{"formula": "Zr3Co3In", "sg": "Cmcm, orthorhombic", "xc": "anisotropic Eliashberg theory in r2SCAN", "anisotropic Eliashberg Tc (r2SCAN) [K]": 0.5}
{"formula": "V8Sn", "sg": "I4/mmm, tetragonal", "xc": "anisotropic Eliashberg theory in r2SCAN", "anisotropic Eliashberg Tc (r2SCAN) [K]": 13.7}
{"formula": "Y4AsTe3", "sg": "Cmmm", "xc": "anisotropic Eliashberg theory in r2SCAN", "anisotropic Eliashberg Tc (r2SCAN) [K]": 0.0}
{"formula": "Pt2SnBi", "sg": "P-6m2, hexagonal", "xc": "anisotropic Eliashberg theory in r2SCAN", "anisotropic Eliashberg Tc (r2SCAN) [K]": 0.4}
{"formula": "Ir2ZrSi", "sg": "Cmcm, orthorhombic", "xc": "anisotropic Eliashberg theory in r2SCAN", "anisotropic Eliashberg Tc (r2SCAN) [K]": 0.8}
{"formula": "Er2NiSn6", "sg": "Cmmm", "xc": "anisotropic Eliashberg theory in r2SCAN", "anisotropic Eliashberg Tc (r2SCAN) [K]": 0.0}
{"formula": "Hf8C3N2", "sg": "C2/m, monoclinic", "xc": "anisotropic Eliashberg theory in r2SCAN", "anisotropic Eliashberg Tc (r2SCAN) [K]": 0.1}
{"formula": "MgAg3", "sg": "I4/mmm, tetragonal", "xc": "anisotropic Eliashberg theory in r2SCAN", "anisotropic Eliashberg Tc (r2SCAN) [K]": 0.0}
{"formula": "ZrPt6Ga", "sg": "P4/mmm, tetragonal", "xc": "anisotropic Eliashberg theory in r2SCAN", "anisotropic Eliashberg Tc (r2SCAN) [K]": 0.0}
{"formula": "Ba12Pd5Cu", "sg": "C2/m, monoclinic", "xc": "anisotropic Eliashberg theory in r2SCAN", "anisotropic Eliashberg Tc (r2SCAN) [K]": 0.0}
{"formula": "WNiB2", "sg": "Pnma", "xc": "anisotropic Eliashberg theory in r2SCAN", "anisotropic Eliashberg Tc (r2SCAN) [K]": 0.0}
{"formula": "AuCu3-type ScIn3", "sg": "Pm-3m", "xc": "anisotropic Eliashberg theory in r2SCAN", "anisotropic Eliashberg Tc (r2SCAN) [K]": 1.2}